W₂NbMo₅ (C2/m) / r2SCAN / average distance from the W site to its 14 nearest neighbors 2.929 angstrom
WNb (P21/m) / r2SCAN / average distance from the W site to its 14 nearest neighbors 2.974 angstrom